In₂BAs₃ (P3m1), uniaxial strain ε = -0.5% along [0001] by MACE-MPA-0 (machine-learned potential) -> E(ε) − E(0) 0.182 meV/atom, applied uniaxial stress (σ > 0 for tension) -0.479 GPa
corundum-type gallium(III) oxide, under biaxial strain of +1.6% in the (0001) plane, other dimensions fixed by GFN1-xTB (tight binding) -> E(ε) − E(0) 5.655 meV/atom, average of the two in-plane principal stresses (tension taken as positive) 5.258 GPa
Ta₂NbVO₁₀ (Pm), uniaxial strain ε = +2% along [100] by MACE-MPA-0 (machine-learned potential) -> E(ε) − E(0) 2.388 meV/atom, applied uniaxial stress (σ > 0 for tension) 2.513 GPa
α-bismuth monoiodide, +1.2% shear deformation between [010] and [100] by PBE+D3(BJ) -> E(ε) − E(0) 0.305 meV/atom, τ 0.210 GPa